Calculated properties

- orthorhombic InGaNSb [Pmc21], -1% [001] uniaxial strain: DFT-r2SCAN longest Sb–X distance (X = first-shell neighbor) 2.881 Å, ⟨ε⊥⟩ 0.327 %
- orthorhombic chromium diantimonide [Fdd2], (010) biaxial strain, ε = -1.5%: DFT-PBE longest Sb–X distance (X = first-shell neighbor) 2.892 Å, out-of-plane strain ε⊥ for the (010) orientation 0.782 %
- beta-antimony(III) telluride, pressurized to 1 GPa: PBE+D3(BJ) longest Sb–X distance (X = first-shell neighbor) 3.254 Å, ΔV/V0 -2.847 %
- orthorhombic Sb2WO6 [Aea2]: DFT-PBEsol longest Sb–X distance (X = first-shell neighbor) 2.308 Å
- monoclinic BiSbTe3 [Cm], pressurized to 1 GPa: PBE+D3(BJ) longest Sb–X distance (X = first-shell neighbor) 3.268 Å, ΔV/V0 -2.903 %